compound, symmetry, theory, result
La2NiMnO6, Fm-3m, r2SCAN+U, electron density-of-states effective mass 1.1 m_e; effective density of states in the conduction band at 300 K 3e+19 cm^-3; separation between the lowest conduction band and the next one of the same spin 1.73 eV; energy separation to the opposite-spin conduction band minimum 1.18 eV; effective mass (holes) 0.64 m_e; m_h* (DOS) 4.4 m_e
Na4CoAuO5, Cmcm, r2SCAN+U, electron density-of-states effective mass 16 m_e; effective density of states in the conduction band at 300 K 1.5e+21 cm^-3; separation between the lowest conduction band and the next one of the same spin 0.00 eV; effective mass (holes) 7.9 m_e; m_h* (DOS) 15 m_e; effective density of states for holes at T = 300 K 1.5e+21 cm^-3
KNi3(PO4)(P2O7), P21/c, r2SCAN+U, electron density-of-states effective mass 31 m_e; effective density of states in the conduction band at 300 K 4.3e+21 cm^-3; separation between the lowest conduction band and the next one of the same spin 0.00 eV; effective mass (holes) 20 m_e; m_h* (DOS) 11 m_e; effective density of states for holes at T = 300 K 9.3e+20 cm^-3
Sr5Sn2P6, Pbam, r2SCAN+rVV10, electron density-of-states effective mass 0.25 m_e; effective density of states in the conduction band at 300 K 3.2e+18 cm^-3; energy offset of the second conduction band from the first 0.29 eV; effective mass (holes) 0.58 m_e; m_h* (DOS) 2.2 m_e; effective density of states for holes at T = 300 K 7.9e+19 cm^-3
In3Al13S21, Cm, r2SCAN meta-GGA, electron density-of-states effective mass 2.9 m_e; effective density of states in the conduction band at 300 K 1.2e+20 cm^-3; energy offset of the second conduction band from the first 0.01 eV; effective mass (holes) 4.4 m_e; m_h* (DOS) 4.4 m_e; effective density of states for holes at T = 300 K 2.3e+20 cm^-3
BaSeO4, Pnma, r2SCAN meta-GGA, electron density-of-states effective mass 0.57 m_e; effective density of states in the conduction band at 300 K 1.1e+19 cm^-3; energy offset of the second conduction band from the first 0.68 eV; effective mass (holes) 5.7 m_e; m_h* (DOS) 8.4 m_e; effective density of states for holes at T = 300 K 6.1e+20 cm^-3
Rb2AsI5, I4mm, r2SCAN+rVV10, electron density-of-states effective mass 1.5 m_e; effective density of states in the conduction band at 300 K 4.5e+19 cm^-3; energy offset of the second conduction band from the first 0.94 eV; effective mass (holes) 2.0 m_e; m_h* (DOS) 4.4 m_e; effective density of states for holes at T = 300 K 2.3e+20 cm^-3
Ga2AsSe4, P4/nnc, r2SCAN+rVV10, electron density-of-states effective mass 1.3 m_e; effective density of states in the conduction band at 300 K 3.6e+19 cm^-3; energy offset of the second conduction band from the first 0.00 eV; effective mass (holes) 0.91 m_e; m_h* (DOS) 2.0 m_e; effective density of states for holes at T = 300 K 7.2e+19 cm^-3
strontium molybdate(IV), Ibam, r2SCAN+U, electron density-of-states effective mass 7.0 m_e; effective density of states in the conduction band at 300 K 4.6e+20 cm^-3; separation between the lowest conduction band and the next one of the same spin 0.00 eV; effective mass (holes) 2.8 m_e; m_h* (DOS) 5.7 m_e; effective density of states for holes at T = 300 K 3.4e+20 cm^-3
MgFeF5, P21/c, r2SCAN+U, electron density-of-states effective mass 49 m_e; effective density of states in the conduction band at 300 K 8.6e+21 cm^-3; separation between the lowest conduction band and the next one of the same spin 0.00 eV; effective mass (holes) 19 m_e; m_h* (DOS) 20 m_e; effective density of states for holes at T = 300 K 2.2e+21 cm^-3
TlU(AsO4)2, P-3m1, r2SCAN+U, electron density-of-states effective mass 4.5 m_e; effective density of states in the conduction band at 300 K 2.4e+20 cm^-3; separation between the lowest conduction band and the next one of the same spin 0.27 eV; energy separation to the opposite-spin conduction band minimum 0.48 eV; m_h* (DOS) 21 m_e; effective density of states for holes at T = 300 K 2.4e+21 cm^-3
CsSeF6, R-3m, r2SCAN meta-GGA, electron density-of-states effective mass 4.7 m_e; effective density of states in the conduction band at 300 K 2.5e+20 cm^-3; separation between the lowest conduction band and the next one of the same spin 0.05 eV; m_h* (DOS) 22 m_e; effective density of states for holes at T = 300 K 2.6e+21 cm^-3; ΔE to next VB (same spin) 0.00 eV
Bi2Cu2O2TeS, P4mm, r2SCAN meta-GGA, electron density-of-states effective mass 0.71 m_e; effective density of states in the conduction band at 300 K 1.5e+19 cm^-3; energy offset of the second conduction band from the first 0.68 eV; effective mass (holes) 0.53 m_e; m_h* (DOS) 3.4 m_e; effective density of states for holes at T = 300 K 1.6e+20 cm^-3
HgCdSe2, Pmn21, r2SCAN+rVV10, electron density-of-states effective mass 0.028 m_e; effective density of states in the conduction band at 300 K 1.2e+17 cm^-3; energy offset of the second conduction band from the first 1.52 eV; effective mass (holes) 0.80 m_e; m_h* (DOS) 0.99 m_e; effective density of states for holes at T = 300 K 2.5e+19 cm^-3
K2Mn(SO4)F3, P21/c, r2SCAN+U, electron density-of-states effective mass 8.2 m_e; effective density of states in the conduction band at 300 K 5.9e+20 cm^-3; separation between the lowest conduction band and the next one of the same spin 0.00 eV; energy separation to the opposite-spin conduction band minimum 0.08 eV; effective mass (holes) 7.0 m_e; m_h* (DOS) 5.3 m_e
Rb2CrMoN4, R3, r2SCAN meta-GGA, electron density-of-states effective mass 1.0 m_e; effective density of states in the conduction band at 300 K 2.5e+19 cm^-3; separation between the lowest conduction band and the next one of the same spin 0.00 eV; effective mass (holes) 1.0 m_e; m_h* (DOS) 2.7 m_e; effective density of states for holes at T = 300 K 1.1e+20 cm^-3
CuHgMn2O6, C2/m, r2SCAN+U, electron density-of-states effective mass 2.9 m_e; effective density of states in the conduction band at 300 K 1.2e+20 cm^-3; separation between the lowest conduction band and the next one of the same spin 0.37 eV; effective mass (holes) 3.5 m_e; m_h* (DOS) 3.8 m_e; effective density of states for holes at T = 300 K 1.8e+20 cm^-3
Ca2RhRuO6, P21/c, r2SCAN meta-GGA, electron density-of-states effective mass 0.94 m_e; effective density of states in the conduction band at 300 K 2.3e+19 cm^-3; separation between the lowest conduction band and the next one of the same spin 0.00 eV; energy separation to the opposite-spin conduction band minimum 1.10 eV; effective mass (holes) 2.5 m_e; m_h* (DOS) 4.1 m_e
cadmium oxide, P3m1, r2SCAN meta-GGA, electron density-of-states effective mass 0.050 m_e; effective density of states in the conduction band at 300 K 2.8e+17 cm^-3; energy offset of the second conduction band from the first 1.24 eV; effective mass (holes) 2.1 m_e; m_h* (DOS) 2.8 m_e; effective density of states for holes at T = 300 K 1.2e+20 cm^-3
Pb(IO3)2, Pbcn, r2SCAN+rVV10, electron density-of-states effective mass 0.62 m_e; effective density of states in the conduction band at 300 K 1.2e+19 cm^-3; energy offset of the second conduction band from the first 0.03 eV; effective mass (holes) 2.5 m_e; m_h* (DOS) 4.9 m_e; effective density of states for holes at T = 300 K 2.7e+20 cm^-3
CuScTe2, P3m1, r2SCAN+rVV10, electron density-of-states effective mass 1.9 m_e; effective density of states in the conduction band at 300 K 6.6e+19 cm^-3; energy offset of the second conduction band from the first 1.10 eV; effective mass (holes) 0.37 m_e; m_h* (DOS) 1.1 m_e; effective density of states for holes at T = 300 K 3e+19 cm^-3
Sr2CeZnS5, Cmc21, r2SCAN meta-GGA, electron density-of-states effective mass 29 m_e; effective density of states in the conduction band at 300 K 3.9e+21 cm^-3; energy offset of the second conduction band from the first 0.00 eV; effective mass (holes) 1.3 m_e; m_h* (DOS) 1.8 m_e; effective density of states for holes at T = 300 K 6.3e+19 cm^-3
C8H20AlN3, P-1, r2SCAN+rVV10, electron density-of-states effective mass 0.86 m_e; effective density of states in the conduction band at 300 K 2e+19 cm^-3; energy offset of the second conduction band from the first 0.75 eV; effective mass (holes) 8.4 m_e; m_h* (DOS) 6.1 m_e; effective density of states for holes at T = 300 K 3.8e+20 cm^-3
Rb2UI4F2, C2/m, r2SCAN+U, electron density-of-states effective mass 21 m_e; effective density of states in the conduction band at 300 K 2.5e+21 cm^-3; separation between the lowest conduction band and the next one of the same spin 0.00 eV; energy separation to the opposite-spin conduction band minimum 0.58 eV; effective mass (holes) 2.4 m_e; m_h* (DOS) 1.4 m_e
LiV3O6(TeO3)2, P-1, r2SCAN meta-GGA, electron density-of-states effective mass 6.2 m_e; effective density of states in the conduction band at 300 K 3.9e+20 cm^-3; energy offset of the second conduction band from the first 0.03 eV; effective mass (holes) 2.3 m_e; m_h* (DOS) 3.0 m_e; effective density of states for holes at T = 300 K 1.3e+20 cm^-3
Sr4Sb6O19, I23, r2SCAN meta-GGA, electron density-of-states effective mass 0.39 m_e; effective density of states in the conduction band at 300 K 6.2e+18 cm^-3; energy offset of the second conduction band from the first 2.26 eV; effective mass (holes) 34 m_e; m_h* (DOS) 38 m_e; effective density of states for holes at T = 300 K 5.8e+21 cm^-3
Rb3NaAu2Bi2, Pm, r2SCAN+rVV10, electron density-of-states effective mass 0.32 m_e; effective density of states in the conduction band at 300 K 4.6e+18 cm^-3; energy offset of the second conduction band from the first 0.59 eV; effective mass (holes) 1.6 m_e; m_h* (DOS) 5.7 m_e; effective density of states for holes at T = 300 K 3.4e+20 cm^-3
Ca5BC4Cl3, Cmcm, r2SCAN meta-GGA, electron density-of-states effective mass 2.1 m_e; effective density of states in the conduction band at 300 K 7.7e+19 cm^-3; energy offset of the second conduction band from the first 0.34 eV; effective mass (holes) 2.4 m_e; m_h* (DOS) 6.3 m_e; effective density of states for holes at T = 300 K 4e+20 cm^-3
CaCuMg14O16, Pmmm, r2SCAN meta-GGA, electron density-of-states effective mass 8.7 m_e; effective density of states in the conduction band at 300 K 6.5e+20 cm^-3; separation between the lowest conduction band and the next one of the same spin 3.07 eV; effective mass (holes) 3.6 m_e; m_h* (DOS) 3.9 m_e; effective density of states for holes at T = 300 K 1.9e+20 cm^-3
SrGeN2, C2/c, r2SCAN meta-GGA, electron density-of-states effective mass 0.54 m_e; effective density of states in the conduction band at 300 K 9.9e+18 cm^-3; energy offset of the second conduction band from the first 0.29 eV; effective mass (holes) 3.3 m_e; m_h* (DOS) 9.4 m_e; effective density of states for holes at T = 300 K 7.3e+20 cm^-3
CaZn2P2, P-3m1, r2SCAN meta-GGA, electron density-of-states effective mass 1.2 m_e; effective density of states in the conduction band at 300 K 3.4e+19 cm^-3; energy offset of the second conduction band from the first 1.55 eV; effective mass (holes) 0.38 m_e; m_h* (DOS) 0.70 m_e; effective density of states for holes at T = 300 K 1.5e+19 cm^-3
YHTe, P-6m2, r2SCAN meta-GGA, electron density-of-states effective mass 1.2 m_e; effective density of states in the conduction band at 300 K 3.5e+19 cm^-3; energy offset of the second conduction band from the first 0.00 eV; effective mass (holes) 0.24 m_e; m_h* (DOS) 0.30 m_e; effective density of states for holes at T = 300 K 4e+18 cm^-3